gaseous CrO2Cl2, name: dichlorodioxochromium; G0W0@ωB97X-D3(BJ)//ωB97X-D3(BJ) (remark: not checked against measurements); binding energy of occupied level 1, counted from the highest, with levels of like energy grouped: 12.2 eV; binding energy of occupied level 2, counted from the highest, with levels of like energy grouped: 12.3 eV; binding energy of occupied level 3, counted from the highest, with levels of like energy grouped: 13.1 eV; binding energy of occupied level 4, counted from the highest, with levels of like energy grouped: 13.3 eV; binding energy of occupied level 5, counted from the highest, with levels of like energy grouped: 13.7 eV; binding energy of occupied level 6, counted from the highest, with levels of like energy grouped: 14.3 eV
bare Ge(100), with buckled dimers (p(2×2)), one impact of a neutral 15 eV Ar atom, incident along the normal, aimed at a point 0.1 Å from the highest Ge atom, on a line that passes 0.10 Å from Ge at the top and 1.87 Å from Ge 1.6 Å below the top, slab at 0 K, at the moment of the greatest force on the projectile; r2SCAN molecular dynamics (remark: one trajectory, not a mean); force F exerted on the projectile: 29.4 eV/Å; distance between the projectile and the nearest Ge atom: 1.64 angstrom; projectile kinetic energy: 2.61 eV
amorphous In-Zn-O with In:Zn = 1:5, O atom (bonded to 1 In and 3 Zn; 3.39 Å from the defect) at interstitial H (charge -1; as H on metal; nearest metals Zn at 1.6 Å, Zn at 1.7 Å, Zn at 2.4 Å, Zn at 2.5 Å and In at 3.1 Å); r2SCAN (remark: such values missed their lab check; a learned potential made the glass; usually not the lowest form at this charge; the sign means little, as η is near 1); C_Q(¹⁷O): 1.65 MHz; asymmetry parameter of the nuclear quadrupole interaction: 0.95
isolated C adatom on Mo(211); transition-state theory on r2SCAN+rVV10 (remark: this method missed its lab check on barriers; the slab's magnetism may be an artefact); hop frequency per pathway in the second easiest direction at 25 °C: 2.7e-05 s⁻¹; hop frequency per pathway in the second easiest direction at 100 °C: 0.086 s⁻¹; hop frequency per pathway in the second easiest direction at 250 °C: 830 s⁻¹; hop frequency per pathway in the second easiest direction at 400 °C: 130000 s⁻¹
Bi_2 cluster on the clean wurtzite ZnO(10-10) surface, lowest-energy structure found, unreacted with the surface; PBEsol (remark: the same calculation in r2SCAN+rVV10 missed its lab check); E_b/n relative to isolated adatoms (positive = attractive): 0.84 eV; energy to remove one atom from the cluster as an isolated adatom: 1.68 eV; average binding energy per atom of the supported cluster, free-atom reference (positive = bound): 2.49 eV
Ru(acac)2(CO)2 adsorbed on Ru(10-15) precovered with 5.9 Si per nm², 1.69 nm² cell, acac: acetylacetonate; rev-vdW-DF2; net Bader charge of the adsorbate: -0.76 e; ΔΦ (after minus before adsorption): -1.18 eV; largest harmonic frequency of the adsorbed species: 3109 cm^-1
monoclinic hafnium dioxide, complex formed by a substitutional zirconium impurity at the hafnium site and a substitutional silicon impurity at the hafnium site, charge -1, C1 symmetry, local vibrational mode: the 2nd highest of 2, mainly a stretch of O-Si; HSE06 at r2SCAN's lattice (remark: its lab check passed, but had no case like this; may lie within the host's longitudinal optical band); wave number within the harmonic approximation: 854 cm^-1
amorphous In-Ga-O with In:Ga = 1:1, O atom (bonded to 3 In; 3.98 Å from the defect) at interstitial H (charge +1; as a hydroxyl; nearest metals Ga at 2.4 Å, In at 2.6 Å, In at 2.6 Å, In at 2.7 Å and In at 2.9 Å); LAK on r2SCAN geometries (remark: such values missed their lab check; a learned potential made the glass); C_Q(¹⁷O): 5.54 MHz
hexagonal Al1 C1 Ta2 in P63/mmc, interstitial titanium; r2SCAN (remark: not checked against measurements; a lower, disordered structure isn't counted; a lower resting form isn't counted; it pushes an atom of Al off its site); dissolution energy of Ti, referenced to bulk Ti: 2.35 eV
acid dissociation [Cr(C5H7O2)(H2O)4]²⁺ ⇌ [Cr(C5H7O2)(OH)(H2O)3]⁺ + H⁺ in water, ligand, in any protonation state: acetylacetonate; r2SCAN-D4/SMD//B3LYP-D4 with 12 explicit outer waters (remark: the same calculation in ωB97M-V/SMD missed its lab check; the method's mean absolute error on like measurements is 2.6 log units); −log K_a at 25 °C: 2.1
amorphous Ga-Zn-O with Ga:Zn = 2:1, O atom (bonded to 1 Ga and 2 Zn; 3.89 Å from the defect) at an O vacancy with two H 3.4 and 5.8 Å away (charge +2; as one H on metal and a hydroxyl; the missing O was bonded to 2 Ga and 1 Zn; the metals nearest to the vacant site are Ga at 1.7 Å, Ga at 2.0 Å, Zn at 2.2 Å, Ga at 3.3 Å and Zn at 3.4 Å); LAK on r2SCAN geometries (remark: such values missed their lab check; a learned potential made the glass; includes a lasting rearrangement of the glass); C_Q(¹⁷O): 5.03 MHz
beta-gallia in C2/m, complex formed by a gallium monovacancy and a substitutional zirconium impurity at the gallium site, at Ga sites with 4 O neighbors (average 1.84 Å) and 4 O neighbors (average 1.84 Å), spin moment 1 μB in the -1 charge state and 0 μB in the -2 charge state, with the -1 charge state in a metastable structure; r2SCAN (remark: it has rearranged away from the named sites; one charge is never the lowest (negative U); such values missed their lab check); ħω_eff, charge state q = -1, along the -1/-2 configuration coordinate: 28 meV; Franck–Condon relaxation energy in charge state -2 after a vertical transition from charge state -1: 1.11 eV; Huang–Rhys factor for lattice relaxation after the charge-state change -1 → -2, evaluated in charge state -2: 27; ħω_eff, charge state q = -2, along the -1/-2 configuration coordinate: 36 meV; emission linewidth at 0 K for electron capture by the -1 charge state: 0.56 eV
hexagonal lanthanum(III) oxide in P-3m1, substitutional titanium impurity at the lanthanum site, charge +2, spin 1/2, about Cs symmetry, nucleus: Ti with 4 O at 1.82 to 1.84 Å, part of the defect, 3.32 Å from the atom with the most spin; HSE06 (remark: not checked against measurements); nuclear quadrupole coupling constant C_Q of ⁴⁷Ti: 54.6 MHz; nuclear quadrupole coupling asymmetry η: 0.22
hafnon (hafnium orthosilicate), complex formed by a hafnium monovacancy and a silicon-on-hafnium antisite defect, charge 0, spin 1, about C1 symmetry, nucleus: Si with 4 O at 1.59 to 1.67 Å, part of the defect, 3.97 Å from the atom with the most spin; DD-PBE0 on HSE06 geometries; Voronoi spin population of the atom: 0.000 electrons
β-Si3N4 in P63/m, Al on Si's site next to Si on N's site, charge +1, spin 1/2, on the N site with 3 Si at a mean 1.73 Å, about C1 symmetry, nucleus: Si with 3 N at 1.70 to 1.73 Å and 1 Si at 2.21 Å, 2.21 Å from the atom with the most spin; DD-PBE0 on HSE06 geometries (remark: this charge is never the stable one); Voronoi spin population of the atom: 0.032 electrons
4H-silicon carbide, complex formed by a carbon monovacancy and a substitutional germanium impurity at the silicon site, Si at the h site, C at the k site, total moment 0 μB for q = 0 and 1 μB for q = -1, metastable geometry for q = -1; HISS (remark: from an extrapolated curve; such barriers missed their lab check, and real ones can be far lower); classical e⁻ capture barrier (CCD curve crossing, q_initial = 0): 0.00 eV